- the reaction (EtCp)* + O* → cyclo[C(CHCH3)CHCHCHCH]* + OH* on Ru(0001): harmonic transition-state theory on optB88-vdW//rev-vdW-DF2 (remark: the same calculation in rev-vdW-DF2 missed its lab check on barriers) log10 of the forward rate constant in site⁻¹ s⁻¹ at 200 °C and unit coverages 0.1, log10 of the forward rate constant in site⁻¹ s⁻¹ at 300 °C and unit coverages 2.3, log10 of the forward rate constant in site⁻¹ s⁻¹ at 400 °C and unit coverages 3.9, lg(k<sub>rev</sub>/s⁻¹) at 300 °C, site-normalised, unit coverages 3.3